First-principles data

According to optB88-vdW//r²SCAN+rVV10, the reaction N-H* + MoO2Cl2 → N-MoO2Cl* + HCl on AlN(0001) slab in which three of every four top aluminum atoms carry NH2 and the fourth carries NH3 (1.00 nm² supercell) (remark: r2SCAN+rVV10 missed its lab check on barriers; a higher saddle may lie on the way; a lower path may exist; other bonds change too; the polar slab has an unscreened field; the saddle may be that of another motion) has a transition-state energy (relative to the separated reactants) of -0.10 eV.